According to B3LYP-D4/C-PCM, the third transition state in the aqueous cleavage of the Ge-H bond of Ge(GeH3)(OH)2-H (a cluster model of germanium) by F⁻ (3 further explicit waters, etchant at 1 mol/L, associative path; at this point: 2 H transfers) has a d(Ge–H) for the bond to the leaving group of 3.667 angstrom and an imaginary frequency (absolute value) of 1109 cm^-1.

According to B3LYP-D4/C-PCM, the first transition state in the aqueous cleavage of the Ge-H bond of Ge(OH)3-H by HF (3 further explicit waters, etchant at 1 mol/L, associative path; at this point: Ge-F forms and 2 H transfers) has a d(Ge–H) for the bond to the leaving group of 1.518 angstrom, an imaginary frequency (absolute value) of 133 cm^-1, a r(Ge–F, forming) of 2.257 angstrom and a ∠(incoming group···central atom–leaving group) of 79 deg.